We ran r²SCAN+rVV10 on the cubic AlP(110)/SiC(110) [F-43m] interface and found that its work of separation (WoS) is 2.58 J/m², its minimum interfacial distance is 1.89 Å and its interfacial dipole shift is -0.384 eV. Experimentally, TaN (Fm-3m) has a density of 15.6 g/cm³ (δ, fcc). Experimentally, TaN (hexagonal, P-62m) has a cohesive energy of 7.8 eV per atom (atomization enthalpy at 298 K, thermochemical cycle). When cubic TaN is calculated with r²SCAN, the theoretical density is 15.24 g/cc, the energy above the convex hull of competing phases is 397 meV per atom, the energy of cohesion is 7.33 eV per atom and the total density of states (TDOS) at EF is 0.37 per eV per atom. We ran r²SCAN+rVV10 on the 2D heterostructure BiITe/In2Se3-oct and found that its binding energy per unit area is 12.4 meV/Å^2, its interlayer spacing is 3.54 Å and its dipole-induced potential step at the interface is -0.154 eV. We ran r²SCAN+rVV10 on P63/mmc PtSn(10-10) on F-43m GaAs(110) (remark: this method failed a lab check: work of separation) and found that its work of separation (WoS) is 1.52 J/m². When Y3AlO6 (Cmc21, orthorhombic) is calculated with r²SCAN, the theoretical density is 4.96 g/cc, the energy above the convex hull of competing phases is 15 meV per atom and the energy of cohesion is 7.04 eV per atom. We ran r²SCAN+rVV10 with HSE06 band edges on P63/mmc BN(0001) on C2/c BiVO4(110) and found that its valence band discontinuity ΔEv (positive if higher in the film) is -0.120 eV and its conduction band discontinuity ΔEc (positive if higher in the film) is 2.26 eV. When the cubic RuAl(100)/tetragonal Hf5Te4(110) interface is calculated with r²SCAN+rVV10, the work of separation (WoS) is 3.12 J/m², the minimum interfacial distance is 2.36 Å and the contact potential is 1.15 eV. When hexagonal TaB2(10-12) on a cubic KZnF3(100) substrate is calculated with r²SCAN+rVV10 with HSE06 band edges (remark: this method failed a lab check: a barrier's change between two metals on one substrate), the φBn is 2.89 eV and the φBp is 3.49 eV.